Computed values

rhombohedral Ti<sub>2</sub>CAs (R3m, No. 160) by RPA@r²SCAN => energy relative to the P63/mmc structure 58.48 meV/atom
CsTiO6Cl (P312) by PBEsol => shear modulus (Hill average) 24.08 GPa, Young's modulus (Hill average) 63.95 GPa, elastic constant C11 157.7 GPa, elastic constant C12 93.83 GPa, elastic constant C13 17.82 GPa
monoclinic ordered Ga<sub>0.75</sub>Al<sub>0.25</sub>Sb (Cm, No. 8) by PBEsol => volume 29.0 Å³ per atom
tetragonal Cs<sub>2</sub>PbClI<sub>5</sub> (I4mm, No. 107) by LDA => density of states within about 0.4 eV of the Fermi level 0.596 states/eV per atom, highest zone-centre vibration of the computed cell 215.1 cm⁻¹
orthorhombic Sr<sub>2</sub>Au<sub>3</sub>Ga (Pmm2, No. 25) by PET-OMAD-S (machine-learned potential) => volume 24.4 Å³ per atom
WC-type molybdenum phosphide by HSE06 => density of states within about 0.2 eV of the Fermi level 0.289 states/eV per atom, mean Fermi velocity 7.853 10⁵ m/s
hexagonal Ti<sub>4</sub>AlGeN<sub>2</sub> (P-6m2, No. 187) by PBEsol => elastic constant C33 312.6 GPa, elastic constant C44 135.8 GPa, Poisson's ratio (Hill average) 0.232, longitudinal speed of sound in a polycrystal 7.887 km/s, transverse speed of sound in a polycrystal 4.658 km/s, elastic Debye temperature 659.2 K
BaInGe (C2/m) by r2SCAN => density of states within about 0.2 eV of the Fermi level 0.126 states/eV per atom
triclinic NbTe<sub>2</sub>Br<sub>2</sub> (P-1, No. 2), fixed NbSe<sub>2</sub>Br<sub>2</sub> cell by HSE06+D3(BJ) => theoretical smallest direct gap 0.810 eV
tetragonal ordered Mg<sub>0.5</sub>Zn<sub>0.5</sub>SnAs<sub>2</sub> (I-4, No. 82) by MS1 => theoretical band gap 0.43 eV
Mg3ZnCd2Cl6 (C2/m) by LDA (remark: doubtful: it includes the strain energy of another functional's geometry) => energy of mixing from MgCdCl2 and MgZnCl2 in the R-3m structure 0.365 meV/atom
orthorhombic Sb<sub>2</sub>Te<sub>5</sub> (Fdd2, No. 43) by r2SCAN => theoretical band gap 1.05 eV